Calculated properties

At the r2SCAN meta-GGA level, PtCuAu2 [P4/mmm] (remark: metallic, and in good metals electrons carry most of the heat) shows a bulk modulus divided by modulus of rigidity of 5.08, a longitudinal wave velocity of 3.62 km/s, a transverse speed of sound of 1.43 km/s, a mean acoustic wave velocity of 1.62 km/s, a θ_D of 193 K and a minimum lattice thermal conductivity of 0.58 W/(m·K). According to r2SCAN+rVV10, Ag2HgSnTe4 [I-42m] has a bulk modulus divided by modulus of rigidity of 3.52, a longitudinal wave velocity of 3.06 km/s, a transverse speed of sound of 1.39 km/s, a mean acoustic wave velocity of 1.57 km/s, a θ_D of 145 K and a minimum lattice thermal conductivity of 0.31 W/(m·K). According to r2SCAN+U, NiRhO2 [R-3m] (remark: metallic, and in good metals electrons carry most of the heat) has a bulk modulus divided by modulus of rigidity of 2.08, a longitudinal wave velocity of 6.17 km/s, a transverse speed of sound of 3.34 km/s, a mean acoustic wave velocity of 3.73 km/s, a θ_D of 503 K and a minimum lattice thermal conductivity of 1.5 W/(m·K). According to r2SCAN+rVV10, C4H9NO4S [Pc] has a bulk modulus divided by modulus of rigidity of 1.84, a longitudinal wave velocity of 4.28 km/s, a transverse speed of sound of 2.40 km/s, a mean acoustic wave velocity of 2.68 km/s, a θ_D of 381 K and a minimum lattice thermal conductivity of 1.2 W/(m·K).